First-principles data

We ran GGA-PBE on ordered TiVSi1.5Ge0.5 (space group No. 6) (+2.4% strain applied along the [100] axis) and found that its electronic DOS in a window of about ±0.2 eV centered on the Fermi energy is 0.713 states/eV per atom, its energy relative to the unstrained structure is 5.932 meV per atom and its uniaxial tensile stress (negative in compression) is 5.440 GPa.

When AsTaO4 (space group No. 65) is calculated with GGA-PBE, the theoretical VBM–CBM gap is 1.09 eV.